Calculated properties

| compound | system | theory | remark | result |
|---|---|---|---|---|
| reaction Ir(cod)(Cp)* + H* → Ir(cod)* + CpH* on Ir(211) | cod: 1,5-cyclooctadiene | harmonic transition-state theory on optB88-vdW//rev-vdW-DF2 | the same calculation in rev-vdW-DF2 missed its lab check on barriers; the saddle is only one stage's, and another may be higher; the barrier may be far too high, as the path may not begin at the reactant's lowest pose; DFT didn't follow the whole path | 300 °C reverse rate constant per site at unit coverages, log10(k/s⁻¹) -24.4 |
| reaction MoO2Cl2* + Si* → MoO2Cl* + SiCl* on Si-terminated Mo3Si(110) precovered with 11.8 O per nm² | surface cell area 1.35 nm² | harmonic transition-state theory on r2SCAN+rVV10//rev-vdW-DF2 | the same calculation in rev-vdW-DF2 missed its lab check on clean surfaces' barriers; the surface itself rearranges; the layer rearranges into a higher form than its reference, and a lower one may exist; an adsorbed state may be short-lived; the layer has a lower arrangement that the search missed; the barrier may be too high, as the path starts above the reactants' lowest state | 300 °C reverse rate constant per site at unit coverages, log10(k/s⁻¹) -33.6 |
| H2O* ⟶ OH* + H* on a 15.8 nm⁻² Si-precovered, Si-terminated PtSi(011) surface (b < a < c) | surface cell area 1.58 nm² | harmonic transition-state theory on RPBE//rev-vdW-DF2 | the surface itself rearranges; the layer rearranges into a lower form than its reference; an adsorbed state may be short-lived; the search may have missed a lower arrangement of the layer | 300 °C reverse rate constant per site at unit coverages, log10(k/s⁻¹) -2.4 |
| the reaction SiH2F2* → SiH2F* + F* on Ni/Si-terminated NiSi(010) (axes b < a < c) | - | harmonic transition-state theory on RPBE//rev-vdW-DF2 | a bond is so stretched that an adsorbate may be little more than its pieces | 300 °C reverse rate constant per site at unit coverages, log10(k/s⁻¹) 1.8 |
| surface step Si2H6* + F* → SiH3SiH2* + HF* on the Si/Ti-terminated (131) surface of C54 TiSi2, indexed with a < b < c | - | harmonic transition-state theory on RPBE//rev-vdW-DF2 | an adsorbate has partly split | 300 °C reverse rate constant per site at unit coverages, log10(k/s⁻¹) 3.0 |
| the reaction Al(CH3CH(CH2)CH3)3I* → Al(CH3CH(CH2)CH3)3* + I* on Al/Cu-terminated η2-CuAl(001) (axes b < c < a) | - | harmonic transition-state theory on optB88-vdW//rev-vdW-DF2 | the same calculation in rev-vdW-DF2 missed its lab check on barriers; a pose with a barely broken bond is lower | 300 °C reverse rate constant per site at unit coverages, log10(k/s⁻¹) 8.7 |
| reaction MoCp2Cl2* + Zn* → MoCp2Cl* + ZnCl* on Mo(110) | - | harmonic transition-state theory on r2SCAN+rVV10//rev-vdW-DF2 | the same calculation in rev-vdW-DF2 missed its lab check on barriers; an adsorbate's ring lies on the surface, and has nearly left its metal; the barrier may be far too high, as the path may not begin at the reactant's lowest pose; DFT didn't follow the whole path | 300 °C reverse rate constant per site at unit coverages, log10(k/s⁻¹) -28.0 |
| reaction Ti(CH3)2Cp2* → Ti(cyclo[CCHCHCHCH])(CH3)2(Cp)* + H* on Si-terminated TiSi(210) (axes b < c < a) | - | harmonic transition-state theory on rev-vdW-DF2 | this method missed its lab check on barriers; an adsorbate's ring lies on the surface, and has nearly left its metal | 300 °C reverse rate constant per site at unit coverages, log10(k/s⁻¹) -1.6 |
| the reaction Hf(CH3O)(MeCp)2(CH3)* → Hf(cyclo[C(CH2)CHCHCHCH])(CH3O)(MeCp)(CH3)* + H* on Hf/N-terminated HfN(100) | - | harmonic transition-state theory on optB88-vdW//rev-vdW-DF2 | the same calculation in rev-vdW-DF2 missed its lab check on barriers; an adsorbate's ring lies on the surface, and has nearly left its metal | 300 °C reverse rate constant per site at unit coverages, log10(k/s⁻¹) -7.3 |
| reaction SiCl* + H* → HCl* + Si* on Si-terminated tetragonal MoSi2(112) precovered with 14.5 O per nm² | surface cell area 1.24 nm² | harmonic transition-state theory on RPBE//rev-vdW-DF2 | the surface itself rearranges; the layer rearranges into a higher form than its reference, and a lower one may exist; the layer has a lower arrangement that the search missed; the barrier may be too high, as the path starts above the reactants' lowest state; may include a further rebuilding of the surface | 300 °C reverse rate constant per site at unit coverages, log10(k/s⁻¹) -6.8 |
| the reaction N2O* → NO* + N* on Rh(111) precovered with 9.9 O per nm² | 1.01 nm² cell | harmonic transition-state theory on r2SCAN+rVV10//rev-vdW-DF2 | the same calculation in rev-vdW-DF2 missed its lab check on clean surfaces' barriers; the layer rearranges into a higher form than its reference, and a lower one may exist; the barrier may be far too high, as the path may not begin at the reactant's lowest pose; the search may have missed a lower arrangement of the layer; the saddle is mainly another motion than the bond's breaking; the slab's lower magnetic state isn't used | 300 °C reverse rate constant per site at unit coverages, log10(k/s⁻¹) 0.7 |
| Si2H6* → SiH3SiH2* + H* on acac-precovered Ru(0001) (2.5 acac/nm²) | 1.59 nm² cell, acac: acetylacetonate | harmonic transition-state theory on optB88-vdW//rev-vdW-DF2 | the same calculation in rev-vdW-DF2 missed its lab check on clean surfaces' barriers; an adsorbate has partly split | 300 °C reverse rate constant per site at unit coverages, log10(k/s⁻¹) 12.0 |
| cleavage of Si2H6* into SiH3SiH2* + H* on a NbSi2(10-12) slab terminated by Si and pre-covered by 7.8 CH3O per nm² | surface cell area 1.53 nm² | harmonic transition-state theory on r2SCAN+rVV10//rev-vdW-DF2 | the same calculation in rev-vdW-DF2 missed its lab check on clean surfaces' barriers; the surface itself rearranges; an adsorbed state may be short-lived; the barrier may be far too high, as the top wasn't joined to the reactant; no saddle, as the path falls straight to the products | 300 °C reverse rate constant per site at unit coverages, log10(k/s⁻¹) 8.4 |
| the reaction Al(CH3)3* → Al(CH3)2* + CH3* on Al/Ni-terminated NiAl(110) precovered with 3.2 CH2CHCH2 per nm² | 0.94 nm² cell | harmonic transition-state theory on r2SCAN+rVV10//rev-vdW-DF2 | the same calculation in rev-vdW-DF2 missed its lab check on clean surfaces' barriers; the saddle has no imaginary mode on a rigid slab | 300 °C reverse rate constant per site at unit coverages, log10(k/s⁻¹) 6.6 |
| SiHCl3(ads) → SiHCl2(ads) + Cl(ads) over EtCp-precovered (1.9 per nm²) Co/Si-terminated CoSi(100) | surface cell area 1.56 nm² | harmonic transition-state theory on rev-vdW-DF2 | this method missed its lab check on clean surfaces' barriers; DFT didn't follow the whole path | 300 °C reverse rate constant per site at unit coverages, log10(k/s⁻¹) -0.2 |
| reaction Al(Me-amd)(CH3)2* → Al(CH3)2* + Me-amd* on Al/Cu-terminated θ-CuAl2(101) | Me-amd: N,N'-dimethylacetamidinate | harmonic transition-state theory on RPBE//rev-vdW-DF2 | - | 300 °C reverse rate constant per site at unit coverages, log10(k/s⁻¹) 9.4; base-10 logarithm of the reactive sticking coefficient at 300 °C -10.1 |
| reaction H2O* + O* → 2 OH* on Ru/Si-terminated CsCl-type RuSi(110) precovered with 14.4 Si per nm² | surface cell area 0.97 nm² | harmonic transition-state theory on r2SCAN+rVV10//rev-vdW-DF2 | the same calculation in rev-vdW-DF2 missed its lab check on clean surfaces' barriers; the surface itself rearranges; an adsorbed state may be short-lived | 300 °C reverse rate constant per site at unit coverages, log10(k/s⁻¹) 5.7 |
| the reaction Si2H6* → SiH3SiH2* + H* on Si-terminated MnP-type RhSi(011) (axes b < a < c) precovered with 4.4 CH2CHCH2 per nm² | 1.58 nm² cell | harmonic transition-state theory on r2SCAN+rVV10//rev-vdW-DF2 | the same calculation in rev-vdW-DF2 missed its lab check on clean surfaces' barriers; the layer rearranges into a higher form than its reference, and a lower one may exist; the barrier may be too high, as the path starts above the reactants' lowest state; the saddle is mainly another motion than the bond's breaking | 300 °C reverse rate constant per site at unit coverages, log10(k/s⁻¹) -7.2 |
| loss of CH3 from adsorbed Al(CH3)3, giving Al(CH3)2* and CH3*, on Al-terminated RuAl(100) already carrying 11.2 CO per nm² | surface cell area 1.07 nm² | harmonic transition-state theory on rev-vdW-DF2 | this method missed its lab check on clean surfaces' barriers; the layer rearranges into a higher form than its reference, and a lower one may exist; an adsorbed state may be short-lived; the surface itself rearranges; the path may rise further; only an estimate, as no saddle converged | 300 °C reverse rate constant per site at unit coverages, log10(k/s⁻¹) -7.7 |
| reaction HCl* → Cl* + H* on Ni-terminated δ-Ni2Si(100) (axes b < a < c) precovered with 5.7 Cl per nm² | surface cell area 1.05 nm² | harmonic transition-state theory on RPBE//rev-vdW-DF2 | - | 300 °C reverse rate constant per site at unit coverages, log10(k/s⁻¹) 8.0 |
| formation of SiH2* and Br* from adsorbed SiH2Br on (010)-oriented ScSi with Sc/Si surface termination (Miller indices for c < a < b) | - | harmonic transition-state theory on rev-vdW-DF2 | this method missed its lab check on barriers; no saddle was found on the path | 300 °C reverse rate constant per site at unit coverages, log10(k/s⁻¹) 6.6 |
| the reaction CH2CCH2* → CH2CCH* + H* on Co(0001) | - | harmonic transition-state theory on rev-vdW-DF2 | this method missed its lab check on barriers; the saddle is mainly another motion than the bond's breaking | 300 °C reverse rate constant per site at unit coverages, log10(k/s⁻¹) 4.2; base-10 logarithm of the reactive sticking coefficient at 300 °C 0.0 |
| reaction Br2* → 2 Br* on Al-terminated γ-TiAl(110) | - | harmonic transition-state theory on r2SCAN+rVV10//rev-vdW-DF2 | the same calculation in rev-vdW-DF2 missed its lab check on barriers; no saddle, as the path falls straight to the products; the slab's lower magnetic state isn't used; a reactant or product has no intact minimum | 300 °C reverse rate constant per site at unit coverages, log10(k/s⁻¹) -8.5 |
| dissociation of adsorbed SiBrCl3 into adsorbed SiBrCl2 and adsorbed Cl on the Si-terminated (021) surface of ZrSi2 (c < a < b setting) | - | harmonic transition-state theory on RPBE//rev-vdW-DF2 | DFT didn't follow the whole path | 300 °C reverse rate constant per site at unit coverages, log10(k/s⁻¹) -2.8; base-10 logarithm of the reactive sticking coefficient at 300 °C -12.2 |